{"compound": "adsorbate-free Ta(110) surface", "system": "ordered monolayer of the carboxylic acid C13H26O2 (R-COOH → RCOO* + ½ H2, R = dodecyl), 4.35 molecules/nm², 1 per cell", "method": "BEEF-vdW on rev-vdW-DF2 geometries", "remark": "this kind of calculation missed its lab check; such changes were mostly too negative; a carboxylate has bent over, and binds through its carbon too", "work-function modification Δϕ due to the coating [eV]": -1.55}
{"compound": "adsorbate-free Cu(111) surface", "system": "ordered monolayer of the alkyne C10H18 (R-C≡CH → RCC* + ½ H2, R = octyl), 3.64 molecules/nm², 1 per cell", "method": "optB88-vdW on rev-vdW-DF2 geometries", "remark": "this kind of calculation missed its lab check; such changes were mostly too negative; noisy by about 0.05 eV", "work-function modification Δϕ due to the coating [eV]": -1.68}